DFT results

crystal, theory, remark, result, measured
Er0.6Ga0.4O1.5/GaN, dielectric-dependent PBE0, a learned potential made the glass; 4f levels left out, calculated energy gap of the insulator 5.429 eV, -
F-43m CdS(110) on Fd-3m Ge(110), r2SCAN+rVV10 with dielectric-dependent hybrid r2SCAN band edges, -, VBO (CdS relative to Ge) -2.16 eV, "the interface of Ge with CdS: valence band offset 1.75 eV (in size, amorphous Ge on cleaved CdS, photoemission)"
Dy0.6Al0.4O1.5/1L-WS2, r2SCAN with hybrid band edges, a learned potential made the glass; this method failed its lab check; 4f levels left out, conduction-band offset ΔE_c (barrier for electrons) 2.93 eV; valence-band offset ΔE_v (barrier for holes) 1.237 eV, -
CsCl(110) [Pm-3m]/BaSrTi2O6(100) [I4mm] [perovskite (110)] junction, r2SCAN+rVV10, -, work of separation (WoS) 0.44 J/m2; smallest cross-interface atomic separation 2.94 Å; interface dipole barrier -1.05 eV, -